{"formula": "Hf", "sg": "No. 194", "case": "dissolved Mn", "xc": "PBEsol on r2SCAN geometries", "remark": "the same calculation in r2SCAN missed its lab check", "equilibrium activation enthalpy of interstitial diffusion, with its most stable site as the zero of energy [eV]": 1.09}